First-principles data

HfO₂(001) (monoclinic, hydroxylated, bridging OH at 7.6 nm⁻²), As atom (bonded to 3 H, and to Hf of the surface) of intact adsorbed AsH3, surface coverage 0.95 nm⁻²; HSE06 ΔSCF on r2SCAN+rVV10 geometries (remark: its lab check passed, but had no case like this; its calibration, in a metal, may not carry over); core-level As 3d5/2 binding energy (from the vacuum level of the adsorbate-free surface, calibrated to one measured line): 48.21 eV